compound & space group & system & lab value & method & result \\
\hline
zincblende beryllium telluride & - & +0.75% strain applied along the [001] axis & unstrained BeTe (zinc blende, F-43m): band gap 2.8 eV (300 K, indirect, optical reflection) & N12-SX & computed VBM–CBM gap 2.7 eV \\
tetragonal In₄AlP₅ & I4̄, #82 & - & - & PET-OMat-S (machine-learned potential) & lowest Γ-point phonon frequency excluding acoustic modes (imaginary reported as negative) 76.24 1/cm; direction-averaged lattice contribution to the thermal conductivity at 300 K 32.62 W/(m·K); κL perpendicular to c at 300 K 33.24 W/(m·K); c-axis component of the lattice thermal conductivity tensor at 300 K 31.39 W/(m·K); orientation-averaged phonon thermal conductivity at 300 K for isotopically pure material 32.78 W/(m·K) \\